Simulation summary

Q: What does BEEF-vdW on rescaled rev-vdW-DF2 geometries give for Ir substituting for one Rh atom in the first layer of the Rh(100) surface (remark: the same calculation in rev-vdW-DF2 missed its lab check on pure metals)?
A: The substitution energy (Ir taken from solid Ir, Rh returned to solid Rh) is 0.24 eV and the segregation energy (from the like site 3.7 Å deep, negative if this site is favored) is 0.28 eV.

Q: What does r2SCAN with a full core hole give for an O atom (neighbours Ga at 1.80 Å (which has 4 O), Zn at 1.90 Å (4 O), Zn at 1.93 Å (4 O)) in a-In–Ga–Zn–O with cation ratio In:Ga:Zn = 1:2:1 (defect-free, quenched sample 6, 1 eV broadening, energy scale calibrated to ZnO's measured peak) (remark: such values missed their lab check; a learned potential made the glass)?
A: The onset of the O K-edge absorption (where the cross-section reaches 0.25 Mb) is 532.17 eV, the centroid of the O K-edge absorption (over 528 to 548 eV) is 538.58 eV, the peak energy of the O K-edge absorption (1st of 2 peaks) is 534.8 eV and the peak energy of the O K-edge absorption (2nd of 2 peaks) is 538.0 eV.

Task: estimate the LAK on r2SCAN geometries result for an O atom (bonded to 2 In and 2 Zn; 3.79 Å from the defect) at an O vacancy with one H 3.4 Å away (charge -1; as H on metal; the missing O was bonded to 3 In and 1 Zn; the metals nearest to the vacant site are Zn at 1.6 Å, In at 1.9 Å, In at 1.9 Å, In at 2.8 Å and In at 3.4 Å) in amorphous In-Zn oxide (In:Zn = 1:1) (remark: such values missed their lab check; a learned potential made the glass; it may ionize in a larger cell; metals trap two of the electrons, and in HSE06 such forms are almost never as stable as charge +1).
Answer: quadrupole coupling C_Q of ¹⁷O 4.39 MHz

Task: estimate the r²SCAN result for an H atom (neighbours In at 1.79 Å (which has 4 O), In at 2.27 Å (6 O); nearest O at 2.51 and 2.53 Å) at interstitial H (charge -1; as H on metal; nearest metals In at 1.8 Å, In at 2.3 Å, Ga at 2.5 Å, In at 3.2 Å and Ga at 3.5 Å) in amorphous ternary oxide containing indium and gallium in a mole ratio of 2 to 1 (remark: such values missed their lab check, which had only other elements; a learned potential made the glass; usually not the lowest form at this charge).
Answer: quadrupole coupling C_Q of ²H 0.046 MHz and field-gradient asymmetry η 0.33

Q: What does PBEsol give for B diffusion along the Ru(0001)/Ti-terminated TiN(111) coincidence interface (matched at 16:13 surface cells, rotated by 13.9°, TiN strained by 0.3% and 0.3%) (remark: the same calculation in r2SCAN missed its lab check; an idealized interface)?
A: The activation energy including any defect formation (along [2-1-10]) is 2.07 eV, the activation energy including any defect formation (along [01-10]) is 2.07 eV, the activation energy in the easiest direction minus the bulk's is 0.27 eV and the activation energy in the easiest direction minus the bulk's, plus the segregation energy is -0.88 eV.

Task: estimate the HSE06 ΔSCF on r2SCAN+rVV10 geometries result for a C atom (in C2H6ClSi; bonded to 3 H and Si; one of 2 alike) of reacted SiMe2Cl2 (split into C2H6ClSi (on O) and Cl (on Hf)) on amorphous HfO2 with 6.7 OH per nm² (coverage 0.84 per nm²) (remark: not checked against measurements; one small patch, and a learned potential made the glass; other products may be lower).
Answer: core-level C 1s binding-energy shift (relative to C bonded to 3 H and Si in gaseous SiMe2Cl2) -1.68 eV

Task: estimate the r2SCAN+rVV10 result for the reaction O-H* + Ti(NMe2)4 → O-Ti(NMe2)3* + HNMe2 (first ligand exchange) on OH/H-terminated AlN(10-10), with one OH per surface Al and one H per surface N (0.93 nm² cell) (remark: not checked against measurements).
Answer: adsorption energy before reaction (negative if bound) -1.06 eV

Q: What does LAK with a full core hole on r2SCAN geometries give for an O atom (neighbours Ga at 1.82 Å (which has 4 O), Zn at 1.91 Å (4 O), Zn at 1.97 Å (4 O)) in amorphous In-Ga-Zn oxide (In:Ga:Zn = 1:3:6) (defect-free, quenched sample 6, 1 eV broadening, energy scale calibrated to ZnO's measured peak) (remark: such values missed their lab check; a learned potential made the glass)?
A: The onset of the O K-edge absorption (where the cross-section reaches 0.25 Mb) is 532.21 eV, the centroid of the O K-edge absorption (over 528 to 548 eV) is 538.55 eV, the peak energy of the O K-edge absorption (1st of 2 peaks) is 535.4 eV and the peak energy of the O K-edge absorption (2nd of 2 peaks) is 543.2 eV.

Q: What does RPBE give for W substituting for Ni at the Σ9 (221)[1-10] symmetric tilt grain boundary in CsCl-type NiAl (one solute atom per 0.74 nm²) (remark: not checked against measurements; the cut leaves faces that lie above the crystal's plain ones)?
A: The Rice-Wang change in the work of separation per solute atom (negative if embrittling) (solute left where the cleavage finds it) is 0.93 eV.

Task: estimate the BEEF-vdW on rescaled rev-vdW-DF2 geometries result for a ferromagnetic Ni(111) slab with one Ta-for-Ni substitution 2.0 Å below the surface (remark: the same calculation in rev-vdW-DF2 missed its lab check on pure metals).
Answer: substitution energy (Ta taken from solid Ta, Ni returned to ferromagnetic solid Ni) -1.15 eV and segregation energy (from the like site 4.0 Å deep, negative if this site is favored) -0.28 eV

Task: estimate the LAK on r2SCAN geometries result for an O atom (bonded to 3 In and 1 Ga; to 3 In without the defect; 3.62 Å from the defect) at interstitial H (charge +1; as a hydroxyl; nearest metals Ga at 2.3 Å, Ga at 2.6 Å, In at 2.7 Å, Zn at 3.2 Å and In at 3.2 Å) in a-In–Ga–Zn–O with cation ratio In:Ga:Zn = 4:1:1 (remark: such values missed their lab check; a learned potential made the glass).
Answer: quadrupole coupling C_Q of ¹⁷O -1.30 MHz

Q: What does HSE06 give for Se on Si's site next to Zn on Si's site in diamond cubic Si in Fd-3m (charge +1, spin 1/2, about Cs symmetry, nucleus: Si with 4 Si at 2.35 to 2.37 Å, 2.35 Å from the atom with the most spin, mean of 2 alike) (remark: probably depends on the cell's size)?
A: The net spin on the atom (in its Voronoi cell) is 0.038 electrons, the net s spin on the atom (in its PAW sphere) is 0.001 electrons, the net p spin on the atom (in its PAW sphere) is 0.015 electrons and the net d spin on the atom (in its PAW sphere) is 0.003 electrons.

Q: What does LAK on r2SCAN geometries give for an O atom (bonded to 2 Ga and 1 Zn at 1.80 to 1.95 Å) in amorphous ternary oxide containing gallium and zinc in a mole ratio of 1 to 1 (defect-free, quenched sample 4) (remark: such values missed their lab check; a learned potential made the glass; the sign means little, as η is near 1)?
A: The quadrupole coupling C_Q of ¹⁷O is 4.41 MHz.

Task: estimate the r2SCAN+rVV10 result for a C atom (in C9H24HfN3; bonded to 2 H, N and C; one of 3 alike) of the adsorbed product of the step O-H* + Hf(NEtMe)4 → O-Hf(NEtMe)3* + HNEtMe on wurtzite ZnO(10-10) hydroxylated to 3.0 terminal and 3.0 bridging OH plus 3.0 adsorbed H2O per nm² (coverage 0.75 per nm²) (remark: the product may have lower forms).
Answer: bond length C-H 1.10 Å, bond length C-N 1.45 Å, bond length C-C 1.52 Å and height above the adsorbate-free surface's top heavy atom 2.8 Å

Task: estimate the PBEsol result for the band of the antisymmetric C-H stretch of CH3 bonded to Al (4 modes per cell) at the reacting site after the step Hf-O-H* + AlMe3 → Hf-O-AlMe2* + CH4 (earlier: HfCl4 binds at O-H and loses Cl as HCl, then H2O replaces the grafted group's Cl with OH, releasing HCl (three times)) on α-cristobalite SiO2(101) slab bearing 4.9 single silanols (≡Si-OH) per square nanometer of surface (1.6 nm² cell) (remark: the product may have lower forms).
Answer: mean length of the stretching bonds 1.105 Å

Q: What does PBEsol on r2SCAN geometries give for manganese diffusion via vacancies in NbN in P-6m2, hexagonal (on Nb's site, paired with a vacancy of Nb) (remark: not checked against measurements; activation energies built on it missed their lab check)?
A: The migration barrier (within the (001) plane) is 2.68 eV, the upper bound on the migration barrier (in all three dimensions) is 3.29 eV and the top of the highest hop in which the guest moves (above the lowest guest-vacancy pair) is 1.65 eV.

Q: What does r2SCAN-D4//ωB97X-D3(BJ) give for the gas-phase dissociative electron attachment e⁻ + Sn(Me-amd)2 → Sn(Me-amd)⁻ (rearranged) + Me-amd (Me-amd: N,N'-dimethylacetamidinato) (remark: not checked against measurements; a ground state's spin is unsure)?
A: The thermochemical threshold energy at 0 K is 2.73 eV.

Q: What does rev-vdW-DF2 give for NH3 on Al-terminated Ni2Al3(10-11) (remark: this method missed its lab check)?
A: The adsorption energy (negative if bound) is -1.12 eV.

Q: What does r2SCAN-D4//ωB97X-D3(BJ) give for gaseous MoI5 (name: molybdenum pentaiodide) (remark: not checked against measurements; this method's vertical and adiabatic electronic energies are in an impossible order, so at least one is poor; probably a little low, as the bonds to iodine come out too short)?
A: The anion vertical detachment energy is 3.65 eV.

Task: estimate the r²SCAN result for H interstitial in amorphous In-Ga-Zn-O (In:Ga:Zn = 2:3:1) (charge +1, as a hydroxyl whose O is bonded to Ga at 1.89 Å, Ga at 2.11 Å, with the next O 2.44 Å from H) (remark: a learned potential made the glass; this method's wavenumbers just missed their lab check).
Answer: harmonic O-H stretch wavenumber 3672 cm-1, O-H bond length 0.971 Å and Bader charge of H 0.60 e

Q: What does optB88-vdW//rev-vdW-DF2 give for cyclo-CCH2CH2CHCHCHCH2CH adsorbed on Ir(100) (remark: the same calculation in rev-vdW-DF2 missed its lab check)?
A: The formation energy (against CH4(g) and H2(g)) is 5.87 eV.

Task: estimate the rev-vdW-DF2 result for a bilayer of PtSSe (Se-Pt-S from the bottom) on H-MoTe2 in AbA AcB stacking (sites lettered from the bottom, anions in capitals, strained to a common lattice) (remark: not checked against measurements; sensitive to the choice of valence shells).
Answer: energy relative to AbA BaC stacking 87.03 meV per unit cell and interlayer spacing between the facing atomic planes 3.923 Å

Task: estimate the r²SCAN result for Mg on Ga's site next to O on As's site in zinc-blende GaAs in F-43m (charge -2).
Answer: Bader charge of Ga (one atom 4.3 Å from the defect's centre) 0.65 e, Bader charge of As (mean over 4 atoms 4.5 Å from the defect's centre) -0.68 e, Bader charge of Ga (one atom 4.5 Å from the defect's centre) 0.66 e and Bader charge of Ga (mean over 2 atoms 4.7 Å from the defect's centre) 0.65 e

Task: estimate the r²SCAN result for the Σ9 (221)[1-10] symmetric tilt grain boundary in fluorite CoSi2 with Mn at the Co site (2.36 solute atoms per nm²) (remark: a lower, rearranged form isn't counted; the functionals differ on the solute's moment).
Answer: magnetic moment of the Mn solute 1.99 μB